| Crystal | Case | Theory | Remark | Result |
|---|---|---|---|---|
| methylated amorphous SiO2 (a model of SiOCH), with 2.8 Si-CH3 and 1.4 OH per nm², carrying the product of O-H* + Ru(EtCp)(NC4H4) → O-Ru(EtCp)* + pyrrole | H2 adsorbed, 1.45 nm² cell, gas at 10 Pa | transition-state theory on HSE06-D3(BJ)//r2SCAN+rVV10 | not checked against measurements; one patch of a glass that a learned potential made; the reference surface relaxed to a lower form; the slab may have a lower form | base-10 logarithm of the equilibrium fractional coverage of the intact adsorbate at 250 °C, without reactions -5.3 |
| bare TiN(100) surface | H2 adsorbed on a full inhibitor layer of acetic acid (bound by AcOH → C2H3O2* + ½ H2; 5.6 per nm²), 1.78 nm² cell, gas at 10 Pa | transition-state theory on rev-vdW-DF2//r2SCAN+rVV10 | r2SCAN+rVV10 missed its lab check on layers' densities and losses | base-10 logarithm of the equilibrium fractional coverage of the intact adsorbate at 250 °C, without reactions -8.2 |
| amorphous HfO2 with 6.7 OH per 100 Å² of surface | HfCl4 adsorbed on a full inhibitor layer of benzoic acid (bound by PhCOOH + OH* → C7H5O2* + H2O; 5.0 per nm²), 1.19 nm² cell, gas at 10 Pa | transition-state theory on rev-vdW-DF2//r2SCAN+rVV10 | not checked against measurements; one patch of a glass that a learned potential made; with estimated vibrations | base-10 logarithm of the equilibrium fractional coverage of the intact adsorbate at 250 °C, without reactions -9.8 |
| pristine W(110) | WOCl4 adsorbed on a full inhibitor layer of aniline (bound by aniline → C6H6N* + ½ H2; 2.7 per nm²), less one molecule per cell,, 1.48 nm² cell, gas at 10 Pa | transition-state theory on rev-vdW-DF2//r2SCAN+rVV10 | not checked against measurements; with estimated vibrations | base-10 logarithm of the equilibrium fractional coverage of the intact adsorbate at 400 °C, without reactions 0.0 |
| pristine Cu(111) | tricarbonyl(1,3-cyclohexadiene)ruthenium adsorbed on a full inhibitor layer of acetylacetone (enol) (bound by Hacac → C5H7O2* + ½ H2; 2.7 per nm²), 1.48 nm² cell, gas at 10 Pa | transition-state theory on rev-vdW-DF2//r2SCAN+rVV10 | not checked against measurements; the inhibitors move aside, over an unknown barrier; with estimated vibrations | base-10 logarithm of the equilibrium fractional coverage of the intact adsorbate at 250 °C, without reactions -13.5 |
| bare Ru(0001) | bis(hexafluoroacetylacetonato)copper adsorbed on a full inhibitor layer of aniline (bound by aniline → C6H6N* + ½ H2; 1.9 per nm²), 1.57 nm² cell, gas at 10 Pa | transition-state theory on r2SCAN+rVV10 | not checked against measurements; with estimated vibrations | base-10 logarithm of the equilibrium fractional coverage of the intact adsorbate at 250 °C, without reactions 0.0 |
| pristine Mo(110) | H2 adsorbed on a full inhibitor layer of trimethoxy(propyl)silane (bound by Si(nPr)(OMe)3 → SiC5H13O2* + CH2O* + ½ H2; 2.0 per nm²), 1.54 nm² cell, gas at 10 Pa | transition-state theory on optB88-vdW//r2SCAN+rVV10 | r2SCAN+rVV10 missed its lab check on layers' densities and losses | base-10 logarithm of the equilibrium fractional coverage of the intact adsorbate at 250 °C, without reactions -6.3 |